Compound; Space group; Case; Method; Maximum distance from Ni to its first-shell neighbors [Å]; Strain averaged over the two transverse directions [%]
CuNiV; Imm2; +1.5% uniaxial strain along [001]; PBEsol; 2.565; -0.417